First-principles data

freestanding ZrO₂ membrane with (101) faces and 8 cation layers, derived from the polar oIII polymorph (Pca2_1), polarization along c, H₂O adsorbed on both sides, 5 per side per 37 Å² surface cell
functional: PBEsol on r2SCAN+rVV10 geometries
remark: not checked against measurements; includes the effect of the field from its faces' net charge; it may have no barrier to the lower form; only metastable
excess energy per surface area (mean of both faces, relative to the crystal and free H2O at 0 K): -0.749 J/m²
energy relative to the bulk monoclinic (P21/c) phase and free H2O at 0 K: -164.3 meV per cation